DFT results

amorphous HfO2 surface of 6.7 OH/nm² carrying the O-WF5* product of the WF6 step O-H* + WF6 → O-WF5* + HF, reaction WF5* + H2 → WHF4* + HF, A = 1.19 nm², P = 10 Pa by transition-state theory on r2SCAN+rVV10 (remark: not checked against measurements; one patch of a glass that a learned potential made; the precursor's own reaction is doubtful) -> log10 of the rate constant of desorption of the gaseous product in s⁻¹ (250 °C) 11.6, log10 of the reaction probability per collision (250 °C) -18.0
non-crystalline SiO2 with 4.1 surface OH groups per square nanometer, reaction O-H* + Ru(EtCp)2 → O-Ru(EtCp)* + EtCpH (Ru(EtCp)2 = bis(ethylcyclopentadienyl)ruthenium) at a full inhibitor layer of trimethoxy(phenyl)silane (bound by SiPh(OMe)3 + H* → SiC8H11O2* + CH4O; 2.1 per nm²), less one molecule per cell,, A = 1.45 nm², P = 10 Pa by transition-state theory on r2SCAN+rVV10 (remark: not checked against measurements; one patch of a glass that a learned potential made; the reference layer relaxed to a lower form; the slab has a lower form; with estimated vibrations) -> log10 of the rate constant of desorption of the gaseous product in s⁻¹ (250 °C) 2.4
hydroxylated m-ZrO2(-111) slab carrying 4.5 bridging OH per nm², reaction [C4H10O3P]H* + Ru(EtCp)2 → [C4H10O3P]Ru(EtCp)* + EtCpH (Ru(EtCp)2 = bis(ethylcyclopentadienyl)ruthenium) at a full inhibitor layer of butylphosphonic acid (bound by BuPO3H2 + OH* → PC4H10O3* + H2O; 4.5 per nm²), A = 1.33 nm², P = 10 Pa by transition-state theory on ωB97M-V//r2SCAN+rVV10 (remark: not checked against measurements; the reference layer relaxed to a lower form; with estimated vibrations) -> log10 of the rate constant of desorption of the gaseous product in s⁻¹ (250 °C) 10.1
amorphous Al2O3 with 7.2 OH per nm², reaction O-[C8H11O2Si]* + MoCl5 → O-MoCl4* + [C8H11O2Si]Cl at a full inhibitor layer of trimethoxy(phenyl)silane (bound by SiPh(OMe)3 + H* → SiC8H11O2* + CH4O; 1.8 per nm²), 1.11 nm² cell, gas at 10 Pa by transition-state theory on optB88-vdW//r2SCAN+rVV10 (remark: not checked against measurements; a product has no bond to the surface, and might desorb; one patch of a glass that a learned potential made; other bonds change too; the separated products may be too high; the slab has a lower form; with estimated vibrations) -> log10 of the rate constant of desorption of the gaseous product in s⁻¹ (400 °C) 12.7
H-terminated Si(110) (one H per top-layer Si atom), reaction Si-H* + GeCl4 → Si-Cl* + GeHCl3, A = 1.25 nm², P = 10 Pa by transition-state theory on optB88-vdW//r2SCAN+rVV10 (remark: not checked against measurements) -> log10 of the rate constant of desorption of the gaseous product in s⁻¹ (250 °C) 12.9
amorphous Si3N4 film surface with NH2 and NH site densities of 4.3 and 4.3 nm⁻², respectively, reaction NH2* + OctPO3H2 → C8H18O3P* + NH3 (OctPO3H2 = octylphosphonic acid), A = 2.33 nm², P = 10 Pa by transition-state theory on HSE06-D3(BJ)//r2SCAN+rVV10 (remark: not checked against measurements; its edge-sharing tetrahedra may be unusually reactive; one patch of a glass that a learned potential made; other bonds change too; the slab has a lower form) -> log10 of the rate constant of desorption of the gaseous product in s⁻¹ (250 °C) 9.8
a-WO3 surface (4.1 OH nm⁻²) representing the native oxide of tungsten, reaction C6H11O* + H* → C6H12O at a full inhibitor layer of 3-hexyne (bound by hexyne + H* → C6H11*; 2.7 per nm²), in-plane cell area 1.46 nm² by transition-state theory on r2SCAN+rVV10 (remark: this method missed its lab check on layers' densities and losses; one patch of a glass that a learned potential made) -> log10 of the rate constant of desorption of the gaseous product in s⁻¹ (250 °C) 5.1
hydrogen-terminated 4H-SiC(0001) surface with one H bonded to each topmost Si, reaction Si-H* + MoCl5 → Si-Cl* + MoHCl4, A = 0.98 nm², P = 10 Pa by transition-state theory on HSE06-D3(BJ)//r2SCAN+rVV10 (remark: not checked against measurements; on the hexagonally stacked one of this polytype's two terraces) -> log10 of the rate constant of desorption of the gaseous product in s⁻¹ (250 °C) 12.5